First-principles data

DFT-r2SCAN run on YSc2IO8 in Cmmm finished: E_f = -2.5 eV/atom
DFT-r2SCAN run on La5Au3Al17 in I4mm finished: E_f = -0.6 eV/atom
r2SCAN+rVV10 run on CsTlSnSe3 in C2/m finished: E_f = -0.8 eV/atom
r2SCAN+rVV10 run on Tl4TiS4 in P2_1/c finished: E_f = -0.8 eV/atom
DFT-r2SCAN run on Ca8In3 in P-1 finished: E_f = -0.4 eV/atom
DFT-r2SCAN run on Ag2HfSn in P4/mmm finished: E_f = -0.1 eV/atom
DFT-r2SCAN run on ScHfCo2Al4 in Amm2 finished: E_f = -0.5 eV/atom
r2SCAN+rVV10 run on HgInSeCl in P3m1 finished: E_f = -0.6 eV/atom
DFT-r2SCAN run on RaCa(BO3)F in Cm finished: E_f = -3.3 eV/atom
DFT-r2SCAN run on CsNaReH9 in Pnma finished: E_f = -0.3 eV/atom
DFT-r2SCAN run on lithium gadolinium tungstate (LiGdW2O8) in P2/c finished: E_f = -2.7 eV/atom
DFT-r2SCAN run on Pr2Ga in Pnma finished: E_f = -0.5 eV/atom